Formula  Symmetry  Functional  Ta-5d N(EF) per eV per Ta atom  Mn-3d N(EF) per eV per Mn atom  Ru-4d N(EF) per eV per Ru atom
Ta3MnRu4  Pmmm  r2SCAN  0.41  0.14  0.40